Simulation summary

Within PBEsol, KLi2AsS4 (I-42m, no. 121) (remark: doubtful: two programs disagree under PBEsol) is found to have a m_h* (harmonic average over directions) of 2.242 m₀. Within r2SCAN, Sc5Al3N8 (Pmmm) is found to have a m_h* (harmonic average over directions) of 0.351 m₀. ordered Cs1.5Rb0.5Te (P-4m2, no. 115) was studied in r2SCAN, where its m_h* (harmonic average over directions) equals 2.072 m₀. Li3BiS4 (I-42m) was studied in r²SCAN+SOC, where its m_h* (harmonic average over directions) equals 0.667 m₀. Within LDA, Mg3BN3 (P4/mmm) (remark: doubtful: the gap is so narrow that the bands may be inverted) is found to have a m_h* (harmonic average over directions) of 0.989 m₀. Within r2SCAN, In3Al3As5Sb (Cm, no. 8) is found to have a m_h* (harmonic average over directions) of 0.162 m₀. ordered Cd0.25Zn0.75Se0.25Te0.5S0.25 (Pm, no. 6) was studied in rMGGAC, where its m_h* (harmonic average over directions) equals 0.336 m₀. Cs3Ag2AuCl6 (C2/m, no. 12) was studied in LDA (remark: doubtful), where its m_h* (harmonic average over directions) equals 2.829 m₀. Within EV93, Fr2CsScF6 (I4/m) (remark: doubtful) is found to have a m_h* (harmonic average over directions) of 5.082 m₀. CaLa2ZrO6 (R-3, no. 148) was studied in r2SCAN, where its m_h* (harmonic average over directions) equals 2.009 m₀, its modulus of rigidity (Hill average) equals 57.53 GPa, its polycrystalline Young's modulus (Hill) equals 145.6 GPa, its C11 equals 225.8 GPa and its C12 equals 101.2 GPa. stannite-type Ag2ZnGeS4 was studied in PBEsol, where its m_h* (harmonic average over directions) equals 0.242 m₀, its modulus of rigidity (Hill average) equals 21.83 GPa, its polycrystalline Young's modulus (Hill) equals 59.34 GPa, its C11 equals 82.79 GPa and its C12 equals 59.17 GPa. Within PBEsol, LiLaSn2O6 (R3) is found to have a m_h* (harmonic average over directions) of 1.998 m₀, a modulus of rigidity (Hill average) of 63.98 GPa, a polycrystalline Young's modulus (Hill) of 165.5 GPa, a C11 of 227.1 GPa and a C12 of 96.42 GPa.